Simulation summary

Within r2SCAN meta-GGA, SbGaCl6 (C2) is found to have a computed band gap of 3.19 eV.
Mg4La4N4SO3 (Cm) (+3% equibiaxial strain in (001)) was studied in DFT (PBEsol), where its computed band gap equals 0.69 eV.
Within MS-PBEl, YbPt5 (Cm) (+2% equibiaxial strain in (001)) (remark: 4f levels left out) is found to have a computed band gap of 0.00 eV.
Within r²SCAN+rVV10, Hf2ZrVN4 (Pmmm) is found to have a computed band gap of 0.00 eV.